DFT results

formula  space group  system  method  remark  formation enthalpy [eV/atom]
GaZrPd2  Fm-3m, No. 225  -  RPBE  -  -0.71
NiMn  P4/mmm, No. 123  on the r2SCAN structure  RPA  from α-Mn  -0.19